DFT results

compound & space group & case & theory & remark & result \\
\hline
SiO$_{2}$ with an underlying Si$_{3}$N$_{4}$ layer & - & N atom (bonded to 3 Si at 1.68 to 1.75 Å; 2.7 Å from the defect's centre; 1.4 Å into the amorphous Si3N4 from the interface) at an N dangling bond (backed by two Si) with Se in place of the N (charge -2; 3.7 Å into the amorphous Si3N4 from the interface) in a stack & PBEsol ΔSCF on HSE06 geometries & atoms' shifts narrowly missed their lab check; one small model of the interface; atoms move off their sites & core-level N 1s binding-energy shift (relative to the same atom without the defect) -2.66 eV; initial-state part of the N 1s shift (relative to the same atom without the defect) -2.56 eV; final-state (screening) part of the N 1s shift (relative to the same atom without the defect) -0.10 eV \\
hexagonal molybdenum phosphide & P$\bar{6}$m2 & oxygen trapped by the molybdenum vacancy, O with 2 Mo and 4 P neighbors & r2SCAN+rVV10 on rescaled r2SCAN geometries & not checked against measurements & binding energy of interstitial O to the vacancy (positive if they attract, without zero-point energy) 0.93 eV; binding energy of interstitial O to the vacancy (positive if they attract, with zero-point energy from r2SCAN) 0.95 eV \\
c-boron nitride & - & diffusion of boron-site scandium via boron vacancies, path: the lowest for long-range travel, charge -3 & r²SCAN & not checked against measurements & migration barrier at a hydrostatic volume change of -1.5% 4.492 eV; migration barrier at a hydrostatic volume change of +1.5% 4.467 eV; migration barrier at -2% biaxial strain in the (001) plane in the most favourable orientation 4.446 eV; migration barrier at +2% biaxial strain in the (001) plane in the most favourable orientation 4.334 eV; migration barrier at -1% strain under uniaxial stress along [110] in the most favourable orientation 4.483 eV; migration barrier at +1% strain under uniaxial stress along [110] in the most favourable orientation 4.342 eV \\
bare m-ZrO$_{2}$(001) surface & - & etch step Br2(g) → Br (on 1 O) + Br (on 2 Zr), with the surface's O-Zr and Zr-O formed, and O-Zr and Zr-O parted (Br2 breaking its Br-Br bond), periodic surface cell, 1.07 nm² in area & r2SCAN+rVV10 & not checked against measurements; a higher saddle may lie on the way; the saddle covers only a later part of the step; the saddle may be that of another motion; the surface is metastable, as it has a lower form & activation barrier (from the start of the path) 0.46 eV; transition-state energy (relative to the separated reactants) -1.41 eV \\